{"compound": "trigonal HfSn2SSe5", "space_group": "P3m1, no. 156", "method": "r2SCAN+D3(BJ)", "hole mass (harmonic mean over directions) [m_e]": 0.556}
{"compound": "orthorhombic NaScH4", "space_group": "Cmcm, no. 63", "method": "DFT (LDA)", "remark": "doubtful: it relaxed to a cell whose proportions differ from the given one's by over 8%", "hole mass (harmonic mean over directions) [m_e]": 0.827}
{"compound": "hexagonal SrPtO3", "space_group": "P6322, no. 182", "method": "DFT (PBEsol)", "hole mass (harmonic mean over directions) [m_e]": 2.106, "shear modulus (Hill average) [GPa]": 42.29, "Young's modulus (Hill average) [GPa]": 111.0, "elastic constant C11 [GPa]": 121.3, "elastic constant C12 [GPa]": 68.35, "elastic constant C13 [GPa]": 65.52}
{"compound": "cubic Sr2LuAsO6", "space_group": "Fm-3m, no. 225", "method": "AM05", "hole mass (harmonic mean over directions) [m_e]": 1.461}
{"compound": "YCd2SbO6", "space_group": "R3", "method": "DFT (PBEsol)", "hole mass (harmonic mean over directions) [m_e]": 2.816, "shear modulus (Hill average) [GPa]": 65.14, "Young's modulus (Hill average) [GPa]": 171.4, "elastic constant C11 [GPa]": 270.9, "elastic constant C12 [GPa]": 135.6}
{"compound": "tetragonal SnPbTi2O6", "space_group": "I4mm, no. 107", "method": "DFT (r2SCAN)", "hole mass (harmonic mean over directions) [m_e]": 0.646, "highest zone-centre vibration of the computed cell [cm⁻¹]": 841.8, "energy of mixing from PbTiO3 and SnTiO3 in the P4mm structure [meV/atom]": -2.958}
{"compound": "tetragonal Al3As2Sb", "space_group": "I-4m2, no. 119", "method": "DFT (PBEsol)", "hole mass (harmonic mean over directions) [m_e]": 0.206, "shear modulus (Hill average) [GPa]": 35.24, "Young's modulus (Hill average) [GPa]": 89.54, "elastic constant C11 [GPa]": 119.5, "elastic constant C12 [GPa]": 27.41}
{"compound": "tetragonal LuZr2NbO8", "space_group": "I-4, no. 82", "method": "DFT (PBEsol)", "remark": "doubtful", "hole mass (harmonic mean over directions) [m_e]": 1.957}